Task: estimate the optPBE-vdW result for a neutral platinum vacancy (V$_\text{Pt}$) in Fe$_2$Co$_2$PtNi$_3$ (space group Pmm2) (32-atom cell, from the pure elements) (remark: doubtful: it includes the strain energy of another functional's geometry).
Answer: formation energy 1.80 eV